Simulation summary

SiMe3(NMe2) adsorbed on hydroxylated anatase TiO2(001), with 4.7 terminal OH per nm², coverage 0.78 per nm², intact by r²SCAN+rVV10 (remark: the real surface's reconstruction is left out; at best metastable, as a reacted form is lower in r2SCAN+rVV10) -> total Bader charge summed over the adsorbate atoms, net of nuclear charge 0.13 e, adsorption-induced change in vacuum level, ΔE_vac -0.68 eV
ion-pair production in the gas phase (e + WFCl4 → WFCl3⁺ + Cl⁻ + e) by ωB97M-V//ωB97X-D3(BJ) (remark: not checked against measurements) -> Eth (thermochemical, 0 K) 7.69 eV
reaction Ru(CH3)Cp(CO)2(g) + (CH3)3CNH2(g) → Ru(s) + 9/2 C2H4(g) + HCN(g) + 2 CO(g) by ωB97M(2) with measured sublimation enthalpies (remark: the same calculation in ωB97M-V missed its lab check) -> ΔH(298 K) of reaction 5.42 eV
a C dangling bond (backed by three Si) near the interface of SiO2 on the polar faces of 4H-SiC (model 3), 0.8 Å into the 4H-SiC from interface 2, the C face, (000-1), of 4H-SiC against SiO2, total charge 0, reaction: C-H → bare C + H in a nearby bond by HISS + transition-state theory with a kT/h prefactor (remark: one path at one site in one model; the bonds that change differ from those named; the same calculation in HSE06 missed its lab check) -> log10(k_forward [s⁻¹]), ZPE included, at 125 °C -35.2, log10(k_forward [s⁻¹]), ZPE included, at 400 °C -15.3, base-10 logarithm of the reverse rate constant (s⁻¹) including zero-point energy at 125 °C 8.6, base-10 logarithm of the reverse rate constant (s⁻¹) including zero-point energy at 400 °C 10.6
Pca2_1 HfO2 (011) slab in vacuum (8 cation layers), polar axis [001], positive face: F⁻ added, negative face: O → F, 2 each per 37 Å² by LDA on r²SCAN+rVV10 geometries (remark: not checked against measurements; includes the effect of the field from its faces' net charge; it may have no barrier to the lower form; only metastable) -> surface excess energy per unit area, averaged over the top and bottom surfaces and referenced to the crystal and free HF and H2O at 0 K 0.814 J/m², energy with respect to the bulk monoclinic (P21/c) phase and isolated HF and H2O molecules at 0 K 284.5 meV per cation
isolated neutral Xe–Tl diatomic system, lowest state found, V(r)/(Z_1Z_2e²/4πε_0r) by scalar-relativistic r²SCAN (remark: not checked against measurements; lacks spin-orbit coupling, which matters here) -> screening function at an interatomic distance of 3.25 Å 1.64e-06, screening function at an interatomic distance of 3.5 Å -2.05e-06
β-silicon nitride in P63/m, hexagonal, P_Si-Vac_N pair, charge +1, spin 1/2, on the N site with 3 Si at a mean 1.74 Å, about C1 symmetry, nucleus: N with 3 Si at 1.72 to 1.74 Å, 4.48 Å from the atom with the most spin by r²SCAN on HSE06 geometries (remark: this charge is never the stable one; in a test radical the isotropic part was over 25% off the all-electron value) -> ¹⁴N isotropic hyperfine coupling constant 15.8 MHz, ¹⁴N anisotropic hyperfine constant b (A∥ = a + 2b) 3.35 MHz
OH-terminated amorphous SiO2 (4.1 OH nm⁻²), reaction O-H* + Ru(tmm)(CO)3 → O-Ru(CO)3(tmm·H)* (Ru(tmm)(CO)3 = tricarbonyl(trimethylenemethane)ruthenium) at a full inhibitor layer of methanesulfonic acid (bound by MeSO3H + OH* → CH3SO3* + H2O; 3.4 per nm²), less one molecule per cell,, supercell area of 1.45 nm² by rev-vdW-DF2//r²SCAN+rVV10 (remark: not checked against measurements; from a constrained structure, not a true saddle; one patch of a glass that a learned potential made; the slab has a lower form) -> transition-state energy relative to the separated reactants 0.77 eV, activation energy from the adsorbed state 1.52 eV, ETS(inhibited) − ETS(uninhibited), each at its best site 0.54 eV
gas-phase silylation reaction SiH2I2 + SiH4 → SiH3SiHI2 + H2 by PW6B95-D3(BJ)//ωB97X-D3(BJ) (remark: not checked against measurements) -> ΔH‡(298 K) relative to separated reactants on the singlet surface 253.2 kJ mol⁻¹
CuAl2 in I4/mcm, free-standing 0.57 nm thick (110) film, 5 atomic layers, both faces Al-terminated and cut 1.35 Å above the next Al layer, with 4.9 O atoms/nm² adsorbed in an ordered layer on the top face, 300 K, current along [1-1-1] by RPBE on rescaled r²SCAN geometries (remark: not checked against measurements) -> conductance per unit width in the ballistic limit 3.07 G₀/nm, area-specific ballistic conductance G_bal/A 0.413 ×10¹⁵ S/m², (G_bal/A)/(G_bal/A)_bulk 0.425, bulk-normalized conductivity (CRTA, same τ as bulk) 0.300, ballistic conductance relative to the clean film along the same crystal direction 0.394
OH-terminated amorphous Al2O3 (7.2 OH nm⁻²), reaction O-H* + MoO2Cl2 → O-MoO2Cl* + HCl at a full inhibitor layer of hexafluoroacetylacetone (enol) (bound by Hhfac + OH* → C5HO2F6* + H2O; 2.7 per nm²), 1.11 nm² surface unit cell, gas-phase pressure of 10 Pa by transition-state theory on rev-vdW-DF2//r²SCAN+rVV10 (remark: not checked against measurements; one patch of a glass that a learned potential made; the slab has a lower form; with estimated vibrations) -> Arrhenius activation energy of the reaction from the adsorbed state at 400 °C 1.45 eV, log10 k_fwd (k_fwd in s⁻¹, adsorbed reactant) at 400 °C 0.8, log10 of the reverse rate constant in s⁻¹ at 400 °C 7.6, base-10 logarithm of the reactive sticking coefficient, 400 °C -14.0
the aqueous reaction H2O2 + GeH2(OH)(SnH3) → H2O + GeH2(OH)(OSnH3), undissociated molecules at 1 mol/L in pure water, no explicit solvent by DLPNO-CCSD(T)/CBS//B3LYP-D4 plus ωB97M-V/SMD solvation (remark: checked against only a few measurements) -> ΔG at 25 °C -371.2 kJ mol⁻¹
amorphous In-Ga-Zn oxide (In:Ga:Zn = 3:2:1), O atom (bonded to 2 In and 1 Ga; 2.96 Å from the defect) at an O vacancy (charge 0; the missing O was bonded to 3 In and 1 Ga; nearest metals Ga at 1.4 Å, In at 1.8 Å, In at 2.3 Å, In at 2.9 Å and Ga at 3.7 Å) by LAK on r²SCAN geometries (remark: such values missed their lab check; a learned potential made the glass; the structure isn't a minimum in HSE06) -> ¹⁷O QCC (C_Q) 5.20 MHz
amorphous indium gallium zinc oxide with an atomic ratio of In:Ga:Zn = 5:1:6, In atom (bonded to 6 O at 2.14 to 2.32 Å), melt-quench model no. 4, without defects by r²SCAN (remark: such values missed their lab check, which had only other elements; a learned potential made the glass) -> ¹¹⁵In NMR quadrupolar coupling parameter C_Q -173 MHz, EFG asymmetry parameter η 0.80
diamond cubic silicon, N_Si-Pt_Si pair, defect charge +1, point group C3v by r²SCAN -> average N–Si bond length (3 bonds of the defect N, 64-site supercell) 1.914 angstrom, net spin magnetic moment 0 μ_B
the gas-phase dissociative ionization e⁻ + MoO2(NH2)2 → MoO2(NH2) + NH2⁺ + 2 e⁻ by r²SCAN-D4//ωB97X-D3(BJ) (remark: not checked against measurements) -> Eth (thermochemical, 0 K) 14.83 eV